{"formula": "SnHfS4", "sg": "P-4m2, no. 115", "xc": "vdW-DF", "remark": "doubtful", "density of states N(E) averaged over approximately EF ± 0.2 eV [states/eV per atom]": 0.131}
{"formula": "B3 BeS", "case": "uniaxial [001] strain of -3%", "xc": "DFT-r2SCAN", "static dielectric constant ε0": 7.0}
{"formula": "Ti2BiKO6", "sg": "P4/mmm, no. 123", "measured": "K0.5Bi0.5TiO3 (alloy, P4mm): optical gap 3.01 eV (ceramic, direct, (αhν)^2 plot, UV-visible Tauc plot)", "xc": "HSE03", "theoretical bandgap energy [eV]": 3.06}
{"formula": "MoW2Nb", "sg": "Pmmm, no. 47", "case": "shear strain of +1.12% between the [100] and [001] directions", "xc": "PET-OMat-S (machine-learned potential)", "E(ε) − E(0) [meV/atom]": 0.498, "shearing stress [GPa]": 0.896}